Calculated properties

PBEsol ΔSCF on r2SCAN+rVV10 geometries predicts that a surface Si atom (bonded to 3 Si, and to Si of the adsorbate; 0.3 Å below the adsorbate-free surface's top heavy atom) beside intact adsorbed Si2Cl6 on pristine p(2×2)-reconstructed Si(100) with buckled dimers (coverage 0.85 per nm²) (remark: its lab check passed, but had no case like this; at best metastable, as a reacted form is lower) has a core-level Si 2p3/2 binding energy (from the vacuum level of the adsorbate-free surface, calibrated to one measured line) of 104.51 eV and a core-level Si 2p3/2 binding-energy shift (relative to the substrate's own line) of 0.17 eV. HSE06 ΔSCF on r2SCAN+rVV10 geometries predicts that a surface Si atom (bonded to 3 O, and to C of the adsorbate; 1.3 Å below the adsorbate-free surface's top heavy atom) beside reacted hexafluorobutadiene (inserted into a surface Si-O bond) on dehydrated amorphous SiO2 surface exposing strained silicon atoms and bearing 1.4 free OH groups per square nanometer (coverage 0.69 per nm²) (remark: its lab check passed, but had no case like this; one small patch, and a learned potential made the glass; the surface is metastable, as it has a lower form; other products may be lower) has a core-level Si 2p3/2 binding energy (from the vacuum level of the adsorbate-free surface, calibrated to one measured line) of 108.74 eV and a core-level Si 2p3/2 binding-energy shift (relative to the substrate's own line) of -0.11 eV.